formula; space group; system; functional; remark; result
the reaction Rh(EtCp)* + O* → Rh(cyclo[C(CHCH3)CHCHCHCH])* + OH* on Rh(100); -; -; r2SCAN+rVV10//rev-vdW-DF2; "this method puts whole depositions too far uphill; an adsorbate's ring lies on the surface, and has nearly left its metal"; energy of reaction with all species adsorbed separately -0.77 eV
zinc-blende InP; F-43m; O on P's site next to interstitial H, charge +2, Cs symmetry; r²SCAN; the structure may be metastable in r2SCAN; "O–H bond length at the defect (64-site supercell, single k-point) 0.973 Å; net spin magnetic moment 0 μ_B"